Calculated properties

1. HfRhPdGa (F-43m): DFT-r2SCAN average QTAIM atomic volume of Hf 12.5 Å³, average QTAIM atomic volume of Rh 19.1 Å³, average QTAIM atomic volume of Pd 18.0 Å³, average QTAIM atomic volume of Ga 13.6 Å³
2. Ga<sub>2</sub>Au<sub>2</sub>AgCa (P-3m1): DFT-r2SCAN average QTAIM atomic volume of Ca 14.0 Å³, average QTAIM atomic volume of Ag 17.5 Å³, average QTAIM atomic volume of Au 26.2 Å³, average QTAIM atomic volume of Ga 16.9 Å³
3. Mn2RhPt (I4/mmm): DFT-r2SCAN average QTAIM atomic volume of Mn 10.4 Å³, average QTAIM atomic volume of Rh 16.6 Å³, average QTAIM atomic volume of Pt 19.3 Å³
4. ScBaNaF<sub>6</sub> (P-31c): DFT-r2SCAN average QTAIM atomic volume of Na 7.9 Å³, average QTAIM atomic volume of Ba 26.7 Å³, average QTAIM atomic volume of Sc 8.1 Å³, average QTAIM atomic volume of F 17.8 Å³
5. AlGa<sub>2</sub>Y (Cmcm): DFT-r2SCAN average QTAIM atomic volume of Y 16.4 Å³, average QTAIM atomic volume of Ga 23.3 Å³, average QTAIM atomic volume of Al 14.1 Å³
6. Sn<sub>4</sub>Ca<sub>3</sub>Sr<sub>2</sub> (P2<sub>1</sub>/c): DFT-r2SCAN average QTAIM atomic volume of Sr 22.7 Å³, average QTAIM atomic volume of Ca 16.1 Å³, average QTAIM atomic volume of Sn 50.3 Å³
7. naldrettite (Pd<sub>2</sub>Sb): DFT-r2SCAN average QTAIM atomic volume of Pd 17.3 Å³, average QTAIM atomic volume of Sb 18.2 Å³
8. In<sub>2</sub>Ir<sub>3</sub>Ti<sub>2</sub> (R-3m): DFT-r2SCAN average QTAIM atomic volume of Ti 9.3 Å³, average QTAIM atomic volume of Ir 21.8 Å³, average QTAIM atomic volume of In 18.5 Å³
9. Fe(NH<sub>3</sub>)<sub>2</sub>C<sub>2</sub>O<sub>4</sub> (C2/c): r²SCAN+U+rVV10 average QTAIM atomic volume of Fe 10.3 Å³, average QTAIM atomic volume of C 5.3 Å³, average QTAIM atomic volume of O 16.3 Å³, average QTAIM atomic volume of N 17.3 Å³, average QTAIM atomic volume of H 3.6 Å³
10. BaLi<sub>2</sub>SiS<sub>4</sub> (I-42m): DFT-r2SCAN average QTAIM atomic volume of Li 4.0 Å³, average QTAIM atomic volume of Ba 26.2 Å³, average QTAIM atomic volume of Si 5.6 Å³, average QTAIM atomic volume of S 34.1 Å³
11. W<sub>6</sub>V<sub>3</sub>Ta<sub>2</sub> (C2/m): DFT-r2SCAN average QTAIM atomic volume of Ta 16.2 Å³, average QTAIM atomic volume of V 11.0 Å³, average QTAIM atomic volume of W 17.6 Å³
12. CsYP2Se5S2 (C2, No. 5): r²SCAN+rVV10 average QTAIM atomic volume of Cs 39.1 Å³, average QTAIM atomic volume of Y 15.3 Å³, average QTAIM atomic volume of P 13.5 Å³, average QTAIM atomic volume of Se 35.0 Å³, average QTAIM atomic volume of S 33.9 Å³
13. TcFe<sub>2</sub>Br<sub>8</sub> (C2/m): r²SCAN+U+rVV10 average QTAIM atomic volume of Fe 14.1 Å³, average QTAIM atomic volume of Tc 13.9 Å³, average QTAIM atomic volume of Br 35.1 Å³
14. MgScTiS4 (Imma): DFT-r2SCAN average QTAIM atomic volume of Mg 6.4 Å³, average QTAIM atomic volume of Sc 10.0 Å³, average QTAIM atomic volume of Ti 9.9 Å³, average QTAIM atomic volume of S 29.8 Å³
15. SrAl2TiO6 (C2/c): DFT-r2SCAN average QTAIM atomic volume of Sr 17.3 Å³, average QTAIM atomic volume of Al 3.4 Å³, average QTAIM atomic volume of Ti 8.5 Å³, average QTAIM atomic volume of O 16.5 Å³
16. Cu<sub>3</sub>KP<sub>3</sub>O<sub>8</sub>F<sub>6</sub> (C2/c): r²SCAN+U average QTAIM atomic volume of K 20.9 Å³, average QTAIM atomic volume of Cu 9.2 Å³, average QTAIM atomic volume of P 2.8 Å³, average QTAIM atomic volume of O 15.2 Å³, average QTAIM atomic volume of F 15.6 Å³
17. GaMg<sub>2</sub> (Pnma): DFT-r2SCAN average QTAIM atomic volume of Mg 7.8 Å³, average QTAIM atomic volume of Ga 43.8 Å³
18. VHfSc<sub>2</sub>O<sub>6</sub> (R3): r²SCAN+U average QTAIM atomic volume of Sc 8.6 Å³, average QTAIM atomic volume of Hf 10.1 Å³, average QTAIM atomic volume of V 10.2 Å³, average QTAIM atomic volume of O 13.4 Å³
19. Hf4Rh5In (P4/mmm): DFT-r2SCAN average QTAIM atomic volume of Hf 13.1 Å³, average QTAIM atomic volume of Rh 20.5 Å³, average QTAIM atomic volume of In 16.4 Å³
20. Co3InB (Pm-3m): DFT-r2SCAN average QTAIM atomic volume of Co 11.6 Å³, average QTAIM atomic volume of In 15.4 Å³, average QTAIM atomic volume of B 7.5 Å³
21. Y3Ag2Ga3 (Cmcm): DFT-r2SCAN average QTAIM atomic volume of Y 17.1 Å³, average QTAIM atomic volume of Ag 24.8 Å³, average QTAIM atomic volume of Ga 24.3 Å³
22. In<sub>5</sub>Mg<sub>12</sub>Ba<sub>2</sub> (R-3m): DFT-r2SCAN average QTAIM atomic volume of Ba 31.3 Å³, average QTAIM atomic volume of Mg 16.3 Å³, average QTAIM atomic volume of In 47.5 Å³
23. CaRu2 (Cmcm): DFT-r2SCAN average QTAIM atomic volume of Ca 12.3 Å³, average QTAIM atomic volume of Ru 20.3 Å³
24. Na3CaMgCr3Si8O24 (P2): r²SCAN+U average QTAIM atomic volume of Na 7.8 Å³, average QTAIM atomic volume of Ca 11.4 Å³, average QTAIM atomic volume of Mg 4.5 Å³, average QTAIM atomic volume of Cr 7.7 Å³, average QTAIM atomic volume of Si 2.8 Å³, average QTAIM atomic volume of O 14.2 Å³